{"compound": "pristine TiN(100)", "system": "reaction PhPO3H2 → C6H6O3P* + H* (by O-H scission, with the H going to the surface's N; PhPO3H2 = phenylphosphonic acid), A = 1.16 nm², P = 10 Pa", "method": "transition-state theory on rev-vdW-DF2//r2SCAN+rVV10", "remark": "this method missed its lab check on sticking probabilities; an upper limit; no saddle was found", "base-10 logarithm of the per-site net rate in s⁻¹ at 150 °C, assuming no competing reactions": 4.3, "base-10 logarithm of the per-site net rate in s⁻¹ at 250 °C, assuming no competing reactions": 4.3, "base-10 logarithm of the per-site net rate in s⁻¹ at 350 °C, assuming no competing reactions": 4.2, "base-10 logarithm of the per-site net rate in s⁻¹ at 450 °C, assuming no competing reactions": 2.7}
{"compound": "Cl-passivated Ge(110)", "system": "reaction GeH4(g) + Cl* → H* + GeH3Cl(g) (exchange with a surface group; the two bonds swap partners) at a surface Ge atom, lateral cell area of 1.36 nm²", "method": "ωB97M-V//r2SCAN+rVV10", "remark": "not checked against measurements; includes the strain of a crowded layer", "ΔE‡ (from the adsorbed state) [eV]": 2.07, "transition state energy with respect to the isolated reactants [eV]": 1.85, "energy barrier of the reverse surface reaction, from adsorbed products [eV]": 1.15}
{"compound": "CFO(a) → CF(a) + O(a) on the W(110) facet", "method": "optB88-vdW//rev-vdW-DF2", "remark": "the same calculation in rev-vdW-DF2 missed its lab check", "intrinsic activation energy of the surface step, from the adsorbed reactant [eV]": 0.23}
{"compound": "ZrO₂ (polar orthorhombic, No. 29) doped with La and Ta on 12.5% and 12.5% of the cation sites respectively", "system": "no applied stress, one quasirandom Zr₂₄La₄Ta₄O₆₄ supercell, single-domain homogeneous reversal by way of the T phase (P4_2/nmc)", "method": "DFT-LDA", "remark": "the same calculation in r2SCAN+rVV10 missed its lab check; the polar phase is strongly distorted; real films switch at far lower fields", "intrinsic E_c from the steepest slope of the path (forward) [MV/cm]": 6.0, "intrinsic switching field from the maximum slope of the energy path, backward [MV/cm]": 5.9}
{"compound": "the gas-phase protolysis Ni(CH2CHCH2)Cp + HCOOH → Ni(CH2CHCH2)(HCOO) + CpH", "method": "PW6B95-D3(BJ)//ωB97X-D3(BJ)", "remark": "the same calculation in ωB97M-V missed its lab check on transition metals' reaction enthalpies", "enthalpy of reaction at 298 K [kJ/mol]": 30.9}
{"compound": "the reaction MoCl4* → MoCl3* + Cl* on Mo(110) precovered with 5.3 H per nm²", "system": "1.12 nm² cell", "method": "RPBE//rev-vdW-DF2", "remark": "the barrier may be too low, as DFT didn't follow the whole path", "transition-state energy relative to the gas-phase reactant [eV]": -3.22, "transition-state destabilisation relative to the clean surface, both energies referenced to the gas (positive = less stable) [eV]": 0.21}
{"compound": "antipolar Pbca phase of Hf₀.₅Zr₀.₅O₂ with 6.25% of anion sites occupied by N and 3.12% of O sites left vacant for charge compensation", "system": "cell and ions relaxed to zero stress, single Hf₁₆Zr₁₆O₅₈N₄ SQS cell", "method": "HSE06 on r2SCAN+rVV10 geometries", "remark": "not checked against measurements", "computed E_gap (counting any defect levels) [eV]": 4.20}
{"compound": "gaseous Si(NH2)3", "system": "name: triamidosilicon", "method": "PBE0-D3(BJ)//ωB97X-D3(BJ)", "remark": "not checked against measurements", "vertical ionization energy [eV]": 6.79, "adiabatic IP [eV]": 5.42, "EA_vert [eV]": 0.07, "electron affinity (adiabatic) [eV]": 0.60, "anion VDE [eV]": 1.31}
{"compound": "aqueous conversion of [Zn(CH2N5)(H2O)5]⁺ (octahedral, singlet, ligand bound by 1 ring N) to [Zn(CH2N5)(H2O)3]⁺ (tetrahedral, singlet, ligand bound by 1 ring N)", "system": "balanced by liquid water; ligand, in any protonation state: 5-aminotetrazolate", "method": "LC-ωPBE-D3(BJ)/SMD//B3LYP-D4 with no outer waters", "remark": "not checked against measurements", "standard ΔG at 25 °C [kJ/mol]": 8.8}
{"compound": "vacancy-compensated Gd-doped Pca2₁ Hf₀.₅Zr₀.₅O₂, Gd on 6.25% of cation sites and vacancies on 1.56% of O sites", "system": "(111) film, in-plane biaxial strain -1%, a single quasi-random Hf₁₅Zr₁₅Gd₂O₆₃ configuration", "method": "DFT (PBEsol)", "remark": "not checked against measurements", "mean static relative permittivity at constant strain": 23.7, "static relative permittivity ε_r along the film normal at constant strain": 24.1, "average high-frequency dielectric constant ε_∞": 5.26, "static dielectric tensor component ε_11 at fixed strain, with 1 along the long axis a": 20.7, "κ along b (static, fixed strain)": 25.4, "static dielectric constant along the polar c axis at fixed strain": 25.2}
{"compound": "N–Ir pair (neutral atoms, isolated)", "system": "lowest-energy electronic solution found, vs. two non-interacting atoms", "method": "scalar-relativistic LDA", "remark": "not checked against measurements; lacks spin-orbit coupling, which matters here", "pair potential V(r) at r = 1.4 Å [eV]": -6.289, "pair potential V(r) at r = 1.5 Å [eV]": -7.773}
{"compound": "reaction Ti(CH2)* → Ti* + CH2* on Si-terminated C54-TiSi2(111)", "method": "rev-vdW-DF2", "remark": "the saddle has no imaginary mode on a rigid slab", "Ti-C separation at the saddle point for the dissociating bond [angstrom]": 3.77, "Q_ads^TS (Bader, net) [e]": -0.14, "ZPE correction to the forward barrier [eV]": 0.01}
{"compound": "gaseous InMe3(SMe2)", "system": "name: (dimethyl sulfide)trimethylindium", "method": "binary-encounter-Bethe (BEB) theory on Hartree-Fock orbitals with an ωB97M-V threshold", "remark": "not checked against measurements", "electron-impact ionisation rate coefficient for Maxwellian electrons at kT = 2 eV [m³/s]": 8.7e-16, "electron-impact ionisation rate coefficient for Maxwellian electrons at kT = 3 eV [m³/s]": 5.8e-15, "electron-impact ionisation rate coefficient for Maxwellian electrons at kT = 5 eV [m³/s]": 3.4e-14, "electron-impact ionisation rate coefficient for Maxwellian electrons at kT = 10 eV [m³/s]": 1.6e-13}
{"compound": "gas-phase ligand-exchange reaction CuCl + SiH(CH₃)₃ → CuH + SiCl(CH₃)₃", "method": "PBE0-D3(BJ)//ωB97X-D3(BJ)", "remark": "not checked against measurements", "enthalpy of reaction at 298 K [kJ/mol]": 2.9}
{"compound": "SiC", "space_group": "#186", "system": "(3,1) single Shockley-type stacking fault on (0001), polytype 4H, Zhdanov numbers along the outward normal of the Si face, compressed by 3% along the plane normal, with the work term for that constant stress", "method": "HSE06 on r2SCAN geometries", "remark": "not checked against measurements", "fault energy per unit area [mJ/m²]": 17.8}
{"compound": "β-Si₃N₄(0001) surface terminated with 6.0 OH nm⁻² and 6.0 NH nm⁻²", "system": "reaction O-H* + HfCp2Me2 → O-Hf(C5H5)Me2* + CpH (HfCp2Me2 = bis(cyclopentadienyl)dimethylhafnium), A = 1.50 nm², P = 10 Pa", "method": "transition-state theory on ωB97M-V//r2SCAN+rVV10", "remark": "r2SCAN+rVV10 missed its lab check on sticking probabilities; the slab has a lower form; with estimated vibrations", "log10 of the first-order rate constant for reaction of the adsorbed species, in s⁻¹, at 250 °C": -4.9}
{"compound": "gas-phase abstraction pathway from NbCl₅ + SiCl₃ to NbCl₄ + SiCl₄", "method": "ωB97X-D3(BJ)", "Nb–Cl bond distance (reacting bond, first reactant) [angstrom]": 2.30, "first-reactant Mayer bond order for the Nb–Cl bond that undergoes reaction": 1.13, "Nb Hirshfeld charge (first reactant) [e]": 0.74}
{"compound": "alpha-quartz SiO₂", "space_group": "#154", "system": "vacant Si site (Va_Si), spin magnetic moments of 0 and 1 μB in charge states -2 and -3, respectively", "method": "r2SCAN meta-GGA", "remark": "a lower electronic state was found; an unsure charge correction; such values missed their lab check", "lattice relaxation energy in charge state -2, starting from the relaxed structure of charge state -3 [eV]": 2.19}
{"compound": "chlorinated monoclinic HfO2(-111), with 9.2 Cl per nm²", "system": "reaction HfBr* + 3 Cl* → Hf vacancy + HfCl3Br(g) at a top Hf atom (originally bonded to 4 O and 3 Cl), 1.31 nm² cell", "method": "rev-vdW-DF2//r2SCAN+rVV10", "remark": "not checked against measurements; includes the strain of a crowded layer; may include a rearrangement of the surface", "desorption energy (E_des) of the etch product [eV]": 1.16}
{"compound": "cubic BAs", "system": "Mg interstitial (Mgᵢ), charge state +2, free-carrier scattering neglected, defect concentration 1 × 10²⁰ cm⁻³", "method": "PBEsol (partly with r2SCAN force constants) + T-matrix and Boltzmann transport", "remark": "the same calculation in r2SCAN missed its lab check on dopants that give free carriers; from a small supercell, whose images affect the defect strongly", "κ_L (300 K, boundary MFP 20 nm) [W m-1 K-1]": 16.9, "κ_L (300 K, boundary MFP 100 nm) [W m-1 K-1]": 42.4, "κ_L (300 K, boundary MFP 1000 nm) [W m-1 K-1]": 90.7}
{"compound": "*SiI₂ → *SiI + *I on the Ni/Si-terminated NiSi(111) facet", "method": "harmonic transition-state theory on r2SCAN+rVV10//rev-vdW-DF2", "remark": "the same calculation in rev-vdW-DF2 missed its lab check on barriers; the surface itself rearranges; a bond is so stretched that an adsorbate may be little more than its pieces; the saddle has no imaginary mode on a rigid slab; the barrier may be too low, as DFT didn't follow the whole path", "log10(k_1/s⁻¹), forward step, T = 200 °C": 12.0, "log10(k_1/s⁻¹), forward step, T = 300 °C": 12.1, "log10(k_1/s⁻¹), forward step, T = 400 °C": 12.1}
{"compound": "Ta2N", "space_group": "P-3m1", "system": "randomly placed O atoms on N sites, 6.1 per 100 lattice sites, or 18% of the N sites", "method": "r2SCAN on PBEsol geometries", "remark": "a cell changed shape, which a film might not allow", "density of states at the Fermi level [states/(eV atom)]": 0.45}
{"compound": "gaseous SiClI3⁺", "system": "doublet, rearranged, cation of: chlorotriiodosilane", "method": "ωB97X-D3(BJ)", "d(Si–Cl) [angstrom]": 1.988, "minimum interatomic separation between Si and I [angstrom]": 2.337}
{"compound": "amorphous TiO2 with 4.1 OH per nm²", "system": "reaction MoO2(acac)2 → MoO2(acac)* + acac* (MoO2(acac)2 = bis(acetylacetonato)dioxomolybdenum), 1.46 nm² cell", "method": "ωB97M-V//r2SCAN+rVV10", "remark": "r2SCAN+rVV10 missed its lab check on barriers; a higher saddle may lie on the way; an unconfirmed saddle; one patch of a glass that a learned potential made", "TS energy relative to separated reactants [eV]": -0.95}
{"compound": "oxygen vacancy (V_O) in amorphous indium gallium zinc oxide with In:Ga:Zn = 5:1:3", "system": "structure 5, 168 atoms per cell", "method": "HISS + transition-state theory with r2SCAN prefactors", "remark": "a learned potential made the glass; not checked against measurements", "base-10 logarithm of the defect diffusivity in cm²/s at 100 °C, Fermi energy at the conduction band edge, with trapping at charge 0": -20.6, "base-10 logarithm of the defect diffusivity in cm²/s at 200 °C, Fermi energy at the conduction band edge, with trapping at charge 0": -16.8, "base-10 logarithm of the defect diffusivity in cm²/s at 300 °C, Fermi energy at the conduction band edge, with trapping at charge 0": -14.2, "base-10 logarithm of the defect diffusivity in cm²/s at 400 °C, Fermi energy at the conduction band edge, with trapping at charge 0": -12.4}
{"compound": "non-crystalline In–Ga–Zn oxide with [In]:[Ga]:[Zn] = 2:1:1", "system": "Zn atom (bonded to 4 O; 3.27 Å from the defect) at an O vacancy holding one H (charge +1; as H on metal; the missing O was bonded to 1 In and 2 Ga; nearest metals In at 1.9 Å, Ga at 2.4 Å, Ga at 2.7 Å, Zn at 3.2 Å and Zn at 3.3 Å)", "method": "HSE06 on r2SCAN geometries", "remark": "such values missed their lab check; a learned potential made the glass", "electric quadrupole interaction constant C_Q(⁶⁷Zn) [MHz]": -34.3}
{"compound": "C", "space_group": "#227", "system": "vanadium interstitial, lowest-energy structure on the migration pathway", "method": "r2SCAN meta-GGA", "remark": "a rival form or path lies close; this method missed its lab check", "algebraically smallest eigenvalue of P_ij, the elastic dipole tensor, in the 0 charge state (positive if the crystal expands) [eV]": 20.2, "P_2 (q = 0), elastic dipole tensor eigenvalue with P_1 ≤ P_2 ≤ P_3 (positive for expansion) [eV]": 45.8, "largest principal value of the elastic dipole tensor in charge state 0 (positive for lattice expansion) [eV]": 95.3}
{"compound": "gaseous NiCl2(NH2Me)", "method": "ωB97M-V//PBE0-D3(BJ)", "open-shell broken-symmetry singlet energy relative to the triplet [kJ/mol]": 43.4}
{"compound": "B4 ZnO", "system": "Ag-for-Zn substitution (Ag_Zn), spin magnetic moments of 1 and 0 μB in charge states 0 and -1, respectively", "method": "r2SCAN meta-GGA", "remark": "from an extrapolated curve; such barriers missed their lab check, and real ones can be far lower", "Marcus activation energy for electron capture by the defect in charge state 0 [eV]": 0.03, "ΔE_b for hole capture, q = -1 (classical, from potential energy curves along the configuration coordinate) [eV]": 0.00, "non-radiative hole-capture barrier by Marcus theory, starting from charge state -1 [eV]": 0.00}
{"compound": "a-InGaZnO₄ obtained at a quenching rate of 3 K ps⁻¹", "system": "Zn atom (bonded to 4 O at 1.91 to 2.10 Å), defect-free, melt-quenched sample 5", "method": "r2SCAN with semicore states", "remark": "such values missed their lab check; a learned potential made the glass", "electric quadrupole interaction constant C_Q(⁶⁷Zn) [MHz]": -26.1}
{"compound": "F-terminated β-Ga₂O₃(010) (11.6 F/nm²)", "system": "top Ga atom (originally bonded to 3 F and 2 O) carrying 1 HCOO (the surface has 1 F fewer), A = 1.37 nm² per surface cell", "method": "r2SCAN+rVV10", "remark": "the surface is metastable, as it has a lower form", "net Bader charge on the Ga atom [e]": 2.12, "overall QTAIM (Bader) charge of the ligands [e]": -0.62, "Ga atom outward displacement [angstrom]": 0.16, "shortest Ga–surface bond length [angstrom]": 1.91, "residual coordination number of the Ga atom to the surface": 5}
{"compound": "gaseous SeOF4", "system": "name: tetrafluorooxoselenium", "method": "ωB97M-V without VV10//ωB97X-D3(BJ)", "molecular dipole moment [D]": 1.01}